At the WC level, monoclinic In$_2$GaAlTe$_4$ in C2, No. 5 shows a computed E$_g$^dir of 0.788 eV. According to HSE06+D3, a sheet of MgI2 in R-3m (3 layers) has a computed E$_g$^dir of 4.891 eV. According to hybrid DFT (HSE06), the (001) surface of BaAgI3 in C2/m (5.1 Å film) has a computed E$_g$^dir of 4.088 eV. According to HSE06+D3, a sheet of monoclinic RhBr$_3$ in C2/m, No. 12 (4 ML) has a computed E$_g$^dir of 2.715 eV. At the HSE06+D3(BJ) level, a sheet of monoclinic Ta$_2$W$_3$S$_8$Se$_2$ in Cm, No. 8 (1 ML) shows a computed E$_g$^dir of 0.676 eV. According to HISS, monoclinic AsSBr in P2$_1$/m, No. 11 has a computed E$_g$^dir of 2.179 eV. According to hybrid DFT (HSE06), the (100) surface of Ga2I3 in P21/c (12.8 Å film) has a computed E$_g$^dir of 2.927 eV. At the DFT (PBEsol) level, rhombohedral BaBiO3 in R-3 (remark: doubtful: the gap is so narrow that the bands may be crossed or inverted) shows a computed E$_g$^dir of 0.970 eV. At the GW (G0W0@HSE06) level, hexagonal MoSeTe in P6$_3$mc, No. 186 shows a computed E$_g$^dir of 1.706 eV. At the WC level, monoclinic ZrGeO$_4$ in P2$_1$/c, No. 14 shows a computed E$_g$^dir of 2.521 eV. According to DFT (PBEsol), the monoclinic ZnSeF(100) surface in C2, No. 5 (film thickness 10.2 Å) has a computed E$_g$^dir of 0.892 eV. At the HISS level, the orthorhombic LiSb$_3$O$_4$Cl$_2$(110) surface in Amm2, No. 38 (film thickness 5.6 Å) (remark: doubtful: the cell's symmetry or starting geometry may have kept it from a lower structure) shows a computed E$_g$^dir of 3.549 eV.